Task: estimate the HSE06 result for the (010) surface of NaAlSe2 (space group C2/c) (8.8 Å film).
Answer: theoretical energy gap 3.80 eV

Task: estimate the r2SCAN+D4 result for the point defect Br_I in a sheet of AcFI2 (1 in 18).
Answer: electron affinity (EA) 3.06 eV

Q: What does LDA give for the point defect Ge_Ga in SrGaSiH (space group P3m1) (1 in 9) (remark: doubtful: it includes the strain energy of another functional's geometry)?
A: The substitution energy E_sub is 0.77 eV.

Task: estimate the PBEsol result for Co2Ni3PtSi6 (space group Pm).
Answer: density of states N(E) averaged over approximately E_F ± 0.4 eV 0.279 states/eV per atom and ΔE_mix vs. P21/m CoNi2Si3 and P21/m CoPt2Si3 11.61 meV/atom

Q: What does HSE06 give for the neutral point defect V_Rh in Rh2Cu (space group P-3m1) (27-atom cell, Rh-rich) (remark: doubtful: it includes the strain energy of another functional's geometry)?
A: The formation enthalpy is 1.71 eV.

Q: What does rMS-RPBEl give for the (110) face of VCr2Mn (space group F-43m) (10.0 Å film) (remark: doubtful: the run may have ended in a false, metastable or unconverged electronic or spin state)?
A: The workfunction is 4.48 eV.

Task: estimate the r2SCAN result for the (110) face of TaCu2Al (space group P4mm) (8.0 Å film).
Answer: density of states N(E) averaged over approximately E_F ± 0.2 eV 0.554 states/eV per atom

Q: What does rev-vdW-DF2 give for NbS2H (space group R3m)?
A: The theoretical energy gap is 1.58 eV.

Q: What does SOGGA give for a neutral Al vacancy (site 2 of 2) in TiTaRu4Al2 (space group P4/mmm) (32-atom cell, from the pure elements) (remark: doubtful: it includes the strain energy of another functional's geometry)?
A: The formation enthalpy is 5.55 eV.

Q: What does r2SCAN give for the (110) face of AgAl3 (space group P4/nmm) (10.2 Å film)?
A: The average nearest-neighbor distance is 2.808 Å, the vertical distance between the film's topmost and bottommost nuclei is 8.214 Å and the minimum nearest-neighbour distance is 2.751 Å.

Task: estimate the PBEsol result for the (11-20) face of CoNi3Cu4 (space group R3m) (4.9 Å film).
Answer: magnetic moment 0.39 Bohr magnetons per atom

Task: estimate the HSE06 result for the neutral point defect V_Ca (16-fold site) in Ca3Ni6Cu2Al (space group C2/m) (36-atom cell).
Answer: density of states N(E) averaged over approximately E_F ± 0.4 eV 0.357 states/eV per atom

Q: What does MS0 give for the (100) surface of LaZn3Al (space group I4mm) (8.6 Å film)?
A: The theoretical energy gap is 0.00 eV.

Q: What does SCAN+rVV10 give for Mo4S2Te3Se3 (space group Pm)?
A: The mean atomic volume is 21.6 Å^3/atom.

Task: estimate the r2SCAN result for Ta6OsRu (space group C2/m).
Answer: density of states N(E) averaged over approximately E_F ± 0.4 eV 0.526 states/eV per atom

Task: estimate the r2SCAN+rVV10 result for the point defect S_O (site 1 of 2) in CaNi4O8 (space group R-3m) (1 in 16).
Answer: net magnetic moment of the simulation cell (spin only) 3.996 μB and max. atomic spin moment m_s 1.692 μB

Task: estimate the PBEsol result for Ca3RhGa3Ge2 (space group P-62m).
Answer: density of states N(E) averaged over approximately E_F ± 0.4 eV 0.452 states/eV per atom

Task: estimate the BEEF-vdW result for the neutral point defect V_In (site 2 of 2) in Zn3In2Ge3N8 (space group Cmm2) (32-atom cell, from the pure elements) (remark: doubtful: it includes the strain energy of another functional's geometry).
Answer: formation enthalpy 2.89 eV

Task: estimate the PBEsol+DMFT result for the (110) face of Fe3RhCo2 (space group P4/mmm) (4.0 Å film).
Answer: maximum long-time d-shell magnetic moment in the paramagnetic phase 2.732 μB and largest instantaneous d-shell moment m_inst 2.902 μB

Q: What does HSE06 give for the neutral point defect V_As (site 2 of 7) in Ga5Al3As7Sb (space group Pm) (32-atom cell)?
A: The theoretical gap between the highest occupied and lowest unoccupied levels is 0.000 eV.

Task: estimate the r2SCAN result for the neutral point defect V_In (4-fold site) in Ni3In7 (space group Im-3m) (40-atom cell).
Answer: average outward displacement of the defect's nearest neighbors 0.090 Å and maximum host-atom displacement Δr_max 0.283 Å

Task: estimate the HSE06+D3(BJ) result for a 2D sheet of VSn3S3Se5 (space group Pm) (1 layer) (remark: doubtful: the cells may be in different spin or electronic states, so their differences needn't come from the stated change).
Answer: max. atomic spin moment m_s 1.188 μB

Task: estimate the r2SCAN result for the (001) face of PrAsO4 (praseodymium arsenate) (space group I4_1/a) (5.7 Å film) (remark: doubtful: the cell isn't fully relaxed).
Answer: E_vac − E_VBM 5.86 eV

Q: What does HISS give for W substituting for Mo (next to 6 S) in MoVS3Te (space group P-6m2) (1 in 6)?
A: The net magnetic moment of the simulation cell (spin only) is 6.009 μB and the max. atomic spin moment m_s is 1.257 μB.

Task: estimate the r2SCAN+D3(BJ) result for the neutral point defect Ti_i in TiMo3Se8 (space group P-6m2) (36-atom cell, from the pure elements) (remark: doubtful: the cells may differ in a second way, such as a distortion that only some of them made, so their differences needn't come from the stated change).
Answer: formation enthalpy -0.65 eV

Task: estimate the r2SCAN result for P substituting for Te (site 1 of 5) in Cd6STe5 (space group P3m1) (1 in 15).
Answer: cell parameter a 4.511 Å, lattice parameter c 22.39 Å, doped-site bond distance d_avg, averaged over the 4 nearest neighbours 2.501 Å and volume change per atom -1.941 %

Q: What does LDA give for the point defect Se_Bi (3-fold site) in BiAt (space group C2/m) (1 in 12) (remark: doubtful)?
A: The substitution energy E_sub is 0.01 eV.

Q: What does vdW-DF give for PtSe2 (platinum diselenide) (space group R-3m)?
A: The theoretical direct band gap is 0.879 eV.

Q: What does PBEsol give for In substituting for Si in Mo4C3Si (space group Pmm2) (1 in 4)?
A: The density of states N(E) averaged over approximately E_F ± 0.4 eV is 0.410 states/eV per atom.

Task: estimate the HSE06 result for TiSb3P (space group Pm).
Answer: incompressibility 68 GPa

Task: estimate the PBEsol result for the (110) face of Cs4KAu5 (space group P4/mmm) (8.8 Å film).
Answer: electron affinity (EA) 2.74 eV

Task: estimate the MS1 result for the point defect Sr_Cs in CsRb3K2As2 (space group P3m1) (1 in 4).
Answer: theoretical max. energy gap near E_F 0.303 eV and theoretical gap between the highest occupied and lowest unoccupied levels 0.000 eV